First-principles data

crystal	symmetry	functional	remark	enthalpy of formation [eV/atom]
HfMn3P2	I4mm	r2SCAN meta-GGA	-	-0.7
ordered Sn₀.₁Si₀.₉	R3m, #160	HSE06 hybrid DFT	-	0.1
Ti₂VZn intermetallic	P4/mmm, #123	optB88-vdW	doubtful: it includes the strain energy of another functional's geometry	-0.1
strontium zinc oxide (Sr₂ZnO₃)	Immm, #71	r2SCAN+D3(BJ)	-	-2.4